Calculated properties

Within r2SCAN-D4//ωB97X-D3(BJ), the gas-phase dissociative ionization e⁻ + BMe3(thf) → BMe3 + THF⁺ + 2 e⁻ (thf: tetrahydrofuran) (remark: not checked against measurements) is found to have a 0 K thermochemical threshold energy of 9.18 eV. Within CCSD(T)//ωB97X-D3(BJ), the gas-phase dissociative electron attachment e⁻ + Mo(NMe2)2 → Mo(NMe2) + NMe2⁻ (remark: not checked against measurements) is found to have a 0 K thermochemical threshold energy of 2.85 eV. the gas-phase dissociative ionization e⁻ + Te(OiPr)2 → Te(OiPr)⁺ + OiPr + 2 e⁻ was studied in ωB97M-V//ωB97X-D3(BJ) (remark: not checked against measurements), where its 0 K thermochemical threshold energy equals 10.49 eV. Within r2SCAN-D4//ωB97X-D3(BJ), the gas-phase dissociative electron attachment e⁻ + ScCl2(NHtBu) → ScCl(NHtBu)⁻ (rearranged) + Cl (remark: not checked against measurements) is found to have a 0 K thermochemical threshold energy of 4.60 eV. Within PBE0-D3(BJ)//ωB97X-D3(BJ), the gas-phase dissociative electron attachment e⁻ + Hf(vinyl)(NMe2)3 → Hf(vinyl)(NMe2)2⁻ + NMe2 (remark: not checked against measurements) is found to have a 0 K thermochemical threshold energy of 3.94 eV. Within B2GP-PLYP-D3(BJ)//ωB97X-D3(BJ), the gas-phase ion-pair formation e⁻ + HfBr(NMe2)3 → HfBr(NMe2)2⁻ + NMe2⁺ (rearranged) + e⁻ (remark: not checked against measurements) is found to have a 0 K thermochemical threshold energy of 9.55 eV. the gas-phase ion-pair formation e⁻ + PdF(hfac) → Pd(hfac)⁺ + F⁻ + e⁻ (hfac: hexafluoroacetylacetonato) was studied in B2GP-PLYP-D3(BJ)//ωB97X-D3(BJ) (remark: not checked against measurements), where its 0 K thermochemical threshold energy equals 8.55 eV. the gas-phase ion-pair formation e⁻ + W(C2Me2)(CO)5 → W(CO)5⁻ + MeC≡CMe⁺ + e⁻ (C2Me2: 2-butyne) was studied in r2SCAN-D4//ωB97X-D3(BJ) (remark: not checked against measurements), where its 0 K thermochemical threshold energy equals 7.95 eV. Within PBE0-D3(BJ)//ωB97X-D3(BJ), the gas-phase dissociative ionization e⁻ + Mg(SiMe3)2 → Mg(SiMe3) + SiMe3⁺ + 2 e⁻ (remark: not checked against measurements) is found to have a 0 K thermochemical threshold energy of 8.40 eV. Within B2GP-PLYP-D3(BJ)//ωB97X-D3(BJ), the gas-phase ion-pair formation e⁻ + Cu(NMe2)2 → Cu(NMe2)⁻ + NMe2⁺ (rearranged) + e⁻ (remark: not checked against measurements) is found to have a 0 K thermochemical threshold energy of 6.81 eV. Within CCSD(T)//ωB97X-D3(BJ), the gas-phase dissociative electron attachment e⁻ + HNsBu2 → CH3CH2CH(CH3)NHC(CH3)CH2CH3 + H⁻ (parent molecule: di-sec-butylamine) (remark: not checked against measurements) is found to have a 0 K thermochemical threshold energy of 3.12 eV. Within ωB97M-V//ωB97X-D3(BJ), the gas-phase dissociative ionization e⁻ + RhCp(vtms) → RhCp⁺ + SiMe3(vinyl) + 2 e⁻ (vtms: vinyltrimethylsilane) (remark: not checked against measurements) is found to have a 0 K thermochemical threshold energy of 8.67 eV. Within PBE0-D3(BJ)//ωB97X-D3(BJ), the gas-phase dissociative ionization e⁻ + Co(CO)(NO)(PMe3) → Co(NO)(PMe3)⁺ + CO + 2 e⁻ (remark: not checked against measurements; a ground state's spin is unsure) is found to have a 0 K thermochemical threshold energy of 7.46 eV. the gas-phase dissociative ionization e⁻ + GaCl2(iPr-amd) → GaCl(iPr-amd)⁺ + Cl + 2 e⁻ (iPr-amd: N,N'-diisopropylacetamidinato) was studied in ωB97M-V//ωB97X-D3(BJ) (remark: not checked against measurements), where its 0 K thermochemical threshold energy equals 10.42 eV. the gas-phase dissociative ionization e⁻ + SbH2(OtBu) → SbH2 + OtBu⁺ (rearranged) + 2 e⁻ was studied in r2SCAN-D4//ωB97X-D3(BJ) (remark: not checked against measurements), where its 0 K thermochemical threshold energy equals 8.45 eV. the gas-phase dissociative ionization e⁻ + ZrCl3(hfac) → ZrCl3⁺ + hfac + 2 e⁻ (hfac: hexafluoroacetylacetonato) was studied in r2SCAN-D4//ωB97X-D3(BJ) (remark: not checked against measurements), where its 0 K thermochemical threshold energy equals 12.83 eV.